DFT results

[r²SCAN and r²SCAN+rVV10] Ba2Mg2Sb3 [C2/m]: static dielectric constant κ = 16.2
[r²SCAN+rVV10] ScCl3 [R-3]: scandium phonon band centre = 228 cm-1, chlorine phonon band centre = 179 cm-1
[r²SCAN] rhombohedral KBa₃NbO₆ [R3̄c], at 600 K: κL = 1.6 W/mK, isotopically pure κph = 1.6 W/mK, lattice thermal conductivity at a crystallite size of 100 nm = 1.4 W/mK, phonon thermal diffusivity = 0.68 mm²/s, volumetric heat capacity at constant volume = 2.29 MJ/(m³ K), anharmonic phonon linewidth as a percentage of phonon frequency (weighted by heat capacity) = 6.3
[r²SCAN] rhombohedral AgAuF₆ [R3̄]: cell volume per atom = 16.9 Å^3/atom
[r²SCAN] MgInRhO4 [P4122], at 600 K: lattice thermal conductivity along the a axis within a single 100 nm grain = 5.5 W/mK, intragrain lattice thermal conductivity along b for a grain size of 100 nm = 5.5 W/mK, κL along c in a single 100 nm grain = 6.4 W/mK
[r²SCAN] rhombohedral CaBi₂TiO₆ [R3]: optical permittivity ε_opt = 5.59, ionic dielectric constant = 29.4, refractive index (RI) = 2.37, birefringence = 0.132, sub-bandgap reflectance = 0.165, electronic polarizability αe = 20.3 Å³ per formula unit
[r²SCAN + SOC] SrSnOTe [Pnma]: S (undoped, 600 K) = 44 μV/K, S (undoped, 900 K) = 29 μV/K
[r²SCAN] monoclinic SrBiO₂(NO₃) [Cm]: peak electromechanical coupling k² of the shear thickness mode = 0.7 %, largest thin-film piezoelectric coefficient e31,f = 0.15 C/m², energy harvesting figure of merit in the optimum orientation = 0.19 GPa
[r²SCAN+U and HSE06] Y3Fe2Ga3O12 [Ia-3d]: optical permittivity ε_opt = 4.00, ionic dielectric constant = 10.1, refractive index (RI) = 2.00, birefringence = 0.000, sub-bandgap reflectance = 0.111, electronic polarizability αe = 28.1 Å³ per formula unit
[r²SCAN] monoclinic FeRh₂Se₄ [C2/m], at 600 K: lattice thermal conductivity along the a axis within a single 100 nm grain = 0.81 W/mK, intragrain lattice thermal conductivity along b for a grain size of 100 nm = 1.8 W/mK, κL along c in a single 100 nm grain = 1.5 W/mK
[r²SCAN] Li3Sr2C6O6N6F [P63/m]: u_rms,∥c(O, 298 K) = 0.122 angstrom, 298 K rms displacement ⟨u_⊥c²⟩^(1/2) of oxygen atoms = 0.093 angstrom, u_rms,∥c(N, 298 K) = 0.114 angstrom, 298 K rms displacement ⟨u_⊥c²⟩^(1/2) of nitrogen atoms = 0.081 angstrom, u_rms,∥c(F, 298 K) = 0.105 angstrom, 298 K rms displacement ⟨u_⊥c²⟩^(1/2) of fluorine atoms = 0.094 angstrom
[r²SCAN] IrSiTe [P21/c], at 300 K: frequency below which phonons contribute 50% of κL in 100 nm grains = 85 cm-1, frequency below which phonons contribute 90% of κL in 100 nm grains = 134 cm-1
[r²SCAN] monoclinic vanadium(V) oxide [C2/m]: theoretical bandgap = 2.04 eV; vs experimental value: V2O5 (Pmmn): band gap 2.1 eV
[r²SCAN] NaMnAs [P4/nmm]: u_rms,∥c(Na, 298 K) = 0.122 angstrom, 298 K rms displacement ⟨u_⊥c²⟩^(1/2) of sodium atoms = 0.142 angstrom, u_rms,∥c(Mn, 298 K) = 0.102 angstrom, 298 K rms displacement ⟨u_⊥c²⟩^(1/2) of manganese atoms = 0.091 angstrom, u_rms,∥c(As, 298 K) = 0.095 angstrom, 298 K rms displacement ⟨u_⊥c²⟩^(1/2) of arsenic atoms = 0.092 angstrom
[r²SCAN+U] monoclinic Sr₂CoRhO₆ [C2/m]: lattice vibrational free energy at 50 K = 56 meV per atom, lattice vibrational free energy at 100 K = 54 meV per atom, lattice vibrational free energy at 200 K = 43 meV per atom, lattice vibrational free energy at 298 K = 23 meV per atom, lattice vibrational free energy at 600 K = -75 meV per atom, lattice vibrational free energy at 1000 K = -261 meV per atom
[r²SCAN] rhombohedral Gd₆BiO₁₂ [R3̄]: rms vibrational amplitude of gadolinium along a single axis at T = 0 K = 0.031 angstrom, rms vibrational amplitude of bismuth along a single axis at T = 0 K = 0.026 angstrom, rms vibrational amplitude of oxygen along a single axis at T = 0 K = 0.057 angstrom